According to r2SCAN+rVV10, a (11$\bar{2}$0)-oriented rhombohedral AuFePt$_2$ surface (space group R$\bar{3}$m) (4.1 Å film) (remark: doubtful: it includes the strain energy of another functional's geometry) has a surface energy per unit area of 2.17 J/m2.

According to r2SCAN meta-GGA, a (11$\bar{2}$0)-oriented rhombohedral Ga$_4$InPSb$_4$ surface (space group R3m) (8.6 Å film) has a surface energy per unit area of 0.45 J/m2.

At the HISS level, a (100)-oriented tetragonal AlZn surface (space group P4/nmm) (7.0 Å film) (remark: doubtful: it includes the strain energy of another functional's geometry) shows a surface energy per unit area of 1.01 J/m2.

According to r2SCAN meta-GGA, the (100) surface of Ni2GaGe2 (space group Pmmn) (8.0 Å film) has a surface energy per unit area of 0.88 J/m2.

According to DFT (PBEsol), a (110)-oriented chalcopyrite GaAs$_{0.5}$Sb$_{0.5}$ surface (4.2 Å film) has a surface energy per unit area of 0.50 J/m2.

At the r2SCAN meta-GGA level, a (110)-oriented cubic InMgRhZr surface (space group F$\bar{4}$3m) (11.6 Å film) shows a surface energy per unit area of 1.50 J/m2.

At the r2SCAN meta-GGA level, a (010)-oriented orthorhombic SeTi$_3$ surface (space group Cmcm) (9.4 Å film) shows a surface energy per unit area of 2.11 J/m2.

According to r2SCAN meta-GGA, a (010)-oriented monoclinic As$_2$La surface (space group P2$_1$/c) (13.7 Å film) has a surface energy per unit area of 0.79 J/m2.

At the HSE12 level, a (110)-oriented tetragonal Ru$_5$Ta$_4$Zn surface (space group P4/mmm) (4.5 Å film) (remark: doubtful: it includes the strain energy of another functional's geometry) shows a surface energy per unit area of 2.42 J/m2.

According to r2SCAN+rVV10, a (100)-oriented tetragonal GeIrMg surface (space group P4/nmm) (12.2 Å film) (remark: doubtful: it includes the strain energy of another functional's geometry) has a surface energy per unit area of 1.58 J/m2.

According to HSE06 hybrid DFT, a (10$\bar{1}$1)-oriented trigonal Mg$_2$O$_8$P$_2$Sr surface (space group P$\bar{3}$) (7.8 Å film) has a surface energy per unit area of 0.46 J/m2.

At the EAM (force field) level, a (0001)-oriented trigonal Ag$_3$AuPt$_2$ surface (space group P$\bar{3}$m1) (7.1 Å film) shows a surface energy per unit area of 0.72 J/m2.

According to SevenNet-l3i5 (machine-learned potential), a (100)-oriented tetragonal Ba$_4$LaO$_5$ surface (space group I4) (17.1 Å film) has a surface energy per unit area of 0.19 J/m2.

According to PET-OMat-S (machine-learned potential), a (10$\bar{1}$1)-oriented hexagonal Ge$_6$MgNi$_6$ surface (space group P6/mmm) (3.8 Å film) has a surface energy per unit area of 0.97 J/m2.

According to DFT (PBEsol), a (100)-oriented orthorhombic Cs$_2$SbTl surface (space group Imm2) (13.8 Å film) has a surface energy per unit area of 0.28 J/m2.

According to HISS, the (100) surface of TaPd3 (space group Pmmn) (9.1 Å film) (remark: doubtful: it includes the strain energy of another functional's geometry) has a surface energy per unit area of 1.95 J/m2.

At the r2SCAN meta-GGA level, the (11-20) surface of Cs3K2AgSb2 (space group R-3m) (9.3 Å film) shows a surface energy per unit area of 0.33 J/m2.

According to SevenNet-0 (machine-learned potential), a (10$\bar{1}$0)-oriented hexagonal IrNpSn surface (space group P$\bar{6}$2m) (6.3 Å film) has a surface energy per unit area of 0.99 J/m2.

At the HSE06 hybrid DFT level, a (100)-oriented monoclinic Au$_2$Cu$_8$Si surface (space group C2/m) (12.7 Å film) (remark: doubtful: it includes the strain energy of another functional's geometry) shows a surface energy per unit area of 1.30 J/m2.

According to WC, a (010)-oriented monoclinic O$_4$WZn surface (space group P2$_1$/c) (4.7 Å film) (remark: doubtful: it includes the strain energy of another functional's geometry) has a surface energy per unit area of 0.54 J/m2.

According to DFT (PBEsol), a (010)-oriented orthorhombic La$_2$Pd$_2$RhSn$_3$Y surface (space group Amm2) (19.6 Å film) has a surface energy per unit area of 1.23 J/m2.

According to r2SCAN+SOC, a (001)-oriented monoclinic C$_3$Hf$_2$Nb$_2$ surface (space group C2/m) (16.0 Å film) (remark: doubtful: it includes the strain energy of another functional's geometry) has a surface energy per unit area of 2.40 J/m2.

According to optB88-vdW, a (110)-oriented cubic AlMgPdPt surface (space group F$\bar{4}$3m) (8.7 Å film) (remark: doubtful: it includes the strain energy of another functional's geometry) has a surface energy per unit area of 1.32 J/m2.

According to DFT-LDA, a (010)-oriented monoclinic ordered InP$_{0.5}$Sb$_{0.5}$ surface (space group Cm) (6.6 Å film) (remark: doubtful: it includes the strain energy of another functional's geometry) has a surface energy per unit area of 0.65 J/m2.

At the HSE06 hybrid DFT level, a (11$\bar{2}$0)-oriented rhombohedral Mo$_3$W$_4$ surface (space group R3m) (6.7 Å film) (remark: doubtful: it includes the strain energy of another functional's geometry) shows a surface energy per unit area of 3.66 J/m2.

At the WC level, a (100)-oriented orthorhombic Ag$_5$Sn surface (space group Cmmm) (6.3 Å film) shows a surface energy per unit area of 1.10 J/m2.

According to HSE06 hybrid DFT, a (110)-oriented tetragonal AsLa$_2$Se surface (space group P4/mmm) (6.1 Å film) (remark: doubtful: it includes the strain energy of another functional's geometry) has a surface energy per unit area of 0.60 J/m2.

According to PBEsol+D3, a (010)-oriented monoclinic Cd$_5$O$_6$Zn surface (space group C2/m) (14.7 Å film) (remark: doubtful: it includes the strain energy of another functional's geometry) has a surface energy per unit area of 1.73 J/m2.

At the r2SCAN meta-GGA level, a (111)-oriented cubic Cl$_6$Fr$_2$Ta surface (space group Fm$\bar{3}$m) (12.0 Å film) shows a surface energy per unit area of 0.09 J/m2.

At the DFT-LDA level, a (11$\bar{2}$0)-oriented rhombohedral BiCa$_2$Sb surface (space group R3m) (7.3 Å film) (remark: doubtful: it includes the strain energy of another functional's geometry) shows a surface energy per unit area of 0.75 J/m2.

According to DFT-LDA, the (100) surface of ZrNb2N (space group P4/nmm) (9.8 Å film) (remark: doubtful: it includes the strain energy of another functional's geometry) has a surface energy per unit area of 2.66 J/m2.

At the r2SCAN meta-GGA level, a (11$\bar{2}$0)-oriented hexagonal Hf$_2$S surface (space group P6$_3$/mmc) (5.0 Å film) shows a surface energy per unit area of 1.96 J/m2.